Calculated properties

Task: estimate the one-shot HSE06 on r2SCAN+rVV10 orbitals and geometries result for a slab model of the monoclinic ZrO2 (001) surface (P21/c, free-standing, 6 cation layers) (2×1 cell, bare, doped with 2 Ga for Zr and 1 O vacancy per 54 Å² cell, dopants in the second cation layer) (remark: the same calculation in r2SCAN+rVV10 missed its lab check; the doped film is only metastable; the doped film is only metastable with the dopants in the middle).
Answer: ΔE_seg(Ga) relative to the middle of the film, < 0 if favorable -0.360 eV per Ga